Computed values

HSE06 ΔSCF on r2SCAN geometries gives an In atom (neighbours O at 2.11, 2.12, 2.20 and 2.24 Å; H at 1.78 Å; nearest metal Zn at 3.01 Å; 1.78 Å from the defect) at an O vacancy holding one H (charge -1; as H on metal; the missing O was bonded to 2 In and 1 Zn; nearest metals In at 2.0 Å, In at 2.1 Å, Zn at 2.4 Å, Ga at 2.8 Å and Ga at 2.9 Å) in am-InGaZnO$_4$ (remark: not checked against measurements; a learned potential made the glass; metals trap two of the electrons, and in HSE06 such forms are almost never as stable as charge +1; without the cell's charged background, about 0.2 eV higher per unit of positive charge) a core-level In 3d binding-energy shift (relative to its element's mean in the defect-free film) of 0.13 eV. HSE06 on r2SCAN geometries gives an O atom (bonded to 3 Ga; 2.82 Å from the defect) at an O vacancy holding one H (charge -1; as H on metal; the missing O was bonded to 3 Ga; nearest metals Ga at 1.6 Å, Ga at 1.8 Å, Ga at 2.1 Å, Ga at 3.4 Å and Ga at 3.6 Å) in amorphous phase of In-Ga-Zn-O with 1:3:2 cation stoichiometry (remark: such values missed their lab check; a learned potential made the glass; metals trap two of the electrons, and in HSE06 such forms are almost never as stable as charge +1; the sign means little, as η is near 1) a quadrupole coupling C_Q of ¹⁷O of -4.32 MHz. optB88-vdW//r2SCAN+rVV10 predicts that the reaction [C2H5O]* + MoO2Cl2 → Cl* + [C2H5O]MoO2Cl at a full inhibitor layer of ethanol (bound by EtOH + OH* → C2H5O* + H2O; 4.7 per nm²), less one molecule per cell, on amorphous Ta$_2$O$_5$ with 4.7×10¹⁴ OH/cm² (supercell area of 1.27 nm²) (remark: not checked against measurements; in the adsorbed product the ligand only bridges to the surface; one patch of a glass that a learned potential made; the slab has a lower form) has a reaction energy (from the separated reactants to the adsorbed products) of -0.84 eV. optB88-vdW//rev-vdW-DF2 gives the Ti(NH$_3$)Cl$_2$* fragmentation step giving TiCl$_2$* + NH$_3$* on a TiN(100) slab with an N/Ti mixed termination (remark: the same calculation in rev-vdW-DF2 missed its lab check) an activation barrier from the adsorbed reactant of 0.30 eV. rev-vdW-DF2 gives I elimination from adsorbed cyclo[C(CH$_2$CH$_3$)(SiI)CHCHCHCH] to adsorbed cyclo[C(CH$_2$CH$_3$)(Si)CHCHCHCH] plus adsorbed I on the Si-terminated CoSi$_2$(111) surface (remark: this method missed its lab check; the saddle has no imaginary mode on a rigid slab; an earlier saddle may be higher) an activation barrier from the adsorbed reactant of 0.37 eV. ωB97X-D3(BJ) gives gaseous InH(NMe3) (name: hydrido(trimethylamine)indium) a zero-point energy of 3.463 eV. ωB97M-V/SMD//B3LYP-D4 with no outer waters predicts that the aqueous conversion of [Ti(C2O4)2(OH)2]²⁻ (distorted octahedral, singlet, ligand bound by 4 carboxyl O) to [TiO(C2O4)2(H2O)2]²⁻ (pentagonal bipyramidal, singlet, ligand bound by 4 carboxyl O) (balanced by liquid water; ligand, in any protonation state: oxalate) (remark: not checked against measurements) has a standard Gibbs energy change at 25 °C of 30.7 kJ/mol. transition-state theory on rev-vdW-DF2//r2SCAN+rVV10 predicts that the reaction O-[C4H12NSi]* + TiCl4 → O-TiCl3* + [C4H12NSi]Cl at a full inhibitor layer of bis(dimethylamino)dimethylsilane (bound by SiMe2(NMe2)2 + H* → SiC4H12N* + C2H7N; 2.1 per nm²), less one molecule per cell, on amorphous SiO$_2$ with 4.1×10¹⁴ OH/cm² (at a gas pressure of 10 Pa, in a 1.45 nm² simulation cell) (remark: not checked against measurements; one patch of a glass that a learned potential made; the reference layer relaxed to a lower form; the slab has a lower form; with estimated vibrations) has a log10 of the net rate per site in s⁻¹, ignoring competing reactions (150 °C) of -16.1, a log10 of the net rate per site in s⁻¹, ignoring competing reactions (250 °C) of -13.0 and a log10 of the net rate per site in s⁻¹, ignoring competing reactions (350 °C) of -10.9. CCSD(T)//ωB97X-D3(BJ) predicts that the gas-phase ligand-exchange reaction ZrCl$_4$ + Si$_2$H$_6$ → ZrHCl$_3$ + SiH$_3$SiH$_2$Cl (remark: not checked against measurements) has a reaction enthalpy at 298 K of 118.3 kJ/mol. PBEsol + Boltzmann transport with a constant mean free path predicts that YAg$_2$ (space group I4/mmm, #139) (r2SCAN lattice parameters and atomic positions) (remark: not checked against measurements) has a transverse orbital magnetoresistance Δρ/ρ (averaged over three axes, with field times mean free path at 100 T nm) of 0.63 %, a transverse orbital magnetoresistance Δρ/ρ (averaged over three axes, with field times mean free path at 1000 T nm) of 24 %, a longitudinal orbital magnetoresistance Δρ/ρ (averaged over three axes, with field times mean free path at 100 T nm) of 0.31 % and a longitudinal orbital magnetoresistance Δρ/ρ (averaged over three axes, with field times mean free path at 1000 T nm) of 14 %. r2SCAN on HSE06 geometries gives a C interstitial defect (C$_\text{i}$) in monoclinic ZrO$_2$ (space group P2$_1$/c, #14) (charge +3, spin 1/2, about C1 symmetry, nucleus: Zr with 7 O at 2.02 to 2.37 Å, 4.56 Å from the atom with the most spin) (remark: this charge is never the stable one) a quadrupole coupling eQVzz/h of ⁹¹Zr of -38.3 MHz and a net spin on the atom (in its Voronoi cell) of 0.006 electrons. r2SCAN+rVV10//rev-vdW-DF2 gives the (102) surface of Ni2Si (space group Pnma) (outer planes as cut: Ni/Si/Si/Si at depths of 0.0/0.2/0.3/0.4 Å, axes: 5.0 × 3.7 × 7.0 Å) (remark: not checked against measurements) a surface energy (at mid-range chemical potentials) of 2.35 J/m2. HSE06 on r2SCAN geometries predicts that an O atom (bonded to 1 In and 3 Zn; 2.71 Å from the defect) at interstitial H (charge -1; as H on metal; nearest metals Zn at 1.8 Å, In at 1.9 Å, Zn at 2.0 Å, Zn at 3.0 Å and In at 3.1 Å) in a-In-Zn-O (cation ratio In:Zn = 1:1) (remark: such values missed their lab check; a learned potential made the glass; it may ionize in a larger cell; usually not the lowest form at this charge) has a quadrupole coupling C_Q of ¹⁷O of 2.16 MHz. r2SCAN+rVV10 + transition-state theory with a kT/h prefactor predicts that a Sb_2O≡Ga• centre near the interface of Al$_2$O$_3$ on Ga-terminated GaSb(001) (0.2 Å into the GaSb from interface 1, the upper cation-terminated (001) face of GaSb against Al2O3, total charge 0, reaction: Ga• + H2 → Ga-H + H) (remark: one path at one site in one model; the released atom ends up bonded, not free; not checked against measurements) has a log10 of the zero-point-corrected forward rate per second (at 125 °C) of -1.7 and a log10 of the zero-point-corrected forward rate per second (at 400 °C) of 4.5. hybrid DFT (HSE06) predicts that a Si-on-Hf antisite defect (SiHf) in HfSiO$_4$ (space group I4$_1$/amd, #141) (charge +1, spin 1/2, about C1 symmetry, nucleus: O with 1 Si at 1.67 Å and 1 Hf at 2.15 Å, with the most spin) (remark: a lower, rearranged state exists) has an isotropic ¹⁷O hyperfine coupling a of -51.1 MHz, an axial ¹⁷O hyperfine coupling b (A∥ = a + 2b) of -116 MHz, a quadrupole coupling eQVzz/h of ¹⁷O of -12.8 MHz, a field-gradient asymmetry η of 0.67, a net spin on the atom (in its Voronoi cell) of 0.747 electrons and a net s spin on the atom (in its PAW sphere) of 0.012 electrons. HSE06//r2SCAN+rVV10 gives the reaction HCl(g) → HCl(surface, split or whole) on Si(100)-(2×1):H (one H on each dimer atom) after adsorbing 0.8 HCl per nm² (cell area 1.18 nm²) (remark: r2SCAN+rVV10 missed its lab check on metals; a rebuilt layer, which a real surface needn't reach) a mean reaction energy (from zero up to this coverage) of -0.77 eV.